DFT results

Calculations on RhPd2Sn4 (R-3m) (spin-orbit: if heavy) with the bands' velocities (r2SCAN, with PBEsol's spin-orbit correction) yield a plasma energy in r2SCAN, with any correction for spin-orbit coupling of 6.15 eV.